We ran RPA@PBEsol on NiCu (#221) (remark: doubtful: it includes the strain energy of another functional's geometry) and found that its formation enthalpy is 0.11 eV atom⁻¹. When Ir₄HgGa₃ (#123) (constrained to the Ir₄ZnGa₃ lattice) is calculated with LDA, the density of electronic states g(E) within roughly 0.2 eV on either side of the Fermi level is 0.211 states/eV per atom.